Computed values

monoclinic GeSiO4 (C2), uniaxial strain ∥ [001]: -4.5%
functional: HSE06@PBE
calculated direct gap Eg,dir: 6.217 eV

O1-NiO2, biaxially strained by +0.75% in the (0001) plane
functional: PBE+D3(BJ)
calculated band gap Eg: 0.75 eV